Computed values

Within ωB97X-D3(BJ), the gas-phase ligand exchange GeCl3CH3 + Al(CH3)3 → GeCl2(CH3)2 + Al(CH3)2Cl is found to have a Ge-C distance (new bond in the first product) of 1.93 Å, a Ge-C Mayer bond order (new bond in the first product) of 1.08, a Hirshfeld charge on the Ge in the first product of 0.43 e, a Al-Cl distance (new bond in the second product) of 2.11 Å, a Al-Cl Mayer bond order (new bond in the second product) of 1.14 and a Hirshfeld charge on the Al in the second product of 0.58 e.